DFT results

crystal, space group, case, theory, result
Na3Au(S2O3)2·2H2O, P2_1/c, -, r²SCAN, calculated band gap 3.75 eV
La5AgIn4, P4/mmm, -, r²SCAN, ΔE_f -0.56 eV atom⁻¹
Ac2SbH3, C2/m, 121Sb Mössbauer spectrum, r²SCAN, antimony isomer shift referenced to InSb 1.29 mm/s; electric quadrupole interaction parameter eQV_zz for antimony -2.16 mm/s; zz component of the Sb electric-field-gradient tensor in its principal axis system 4.92 ×10²¹ V/m²; Sb-site field-gradient asymmetry parameter 0.23
CsSbTeO6, Imma, -, r²SCAN, electron band mass 0.29 mₑ
Pt7Ag, Fm-3m, -, r²SCAN, per-atom electron population of the occupied Pt(5d) states 9.0; centroid of the occupied Pt 5d PDOS (E_F = 0) -3.26 eV; per-atom electron population of the occupied Ag(4d) states 9.8; centroid of the occupied Ag 4d PDOS (E_F = 0) -4.26 eV
BaAgInSe3, P2_1/m, -, r2SCAN+rVV10, calculated smallest valence-to-conduction band separation at the same k-point 0.91 eV
CuSBr, P-3m1, -, r2SCAN+rVV10, cell volume per atom 20.0 Å³/atom
Mg2In2SeS4, P-3m1, -, r2SCAN + spin-orbit coupling, VB spin splitting 0.00 meV; α (VB spin splitting) 0.00 eV Å; conduction-band spin splitting 0.00 meV; spin-splitting coefficient α for conduction electrons 0.00 eV Å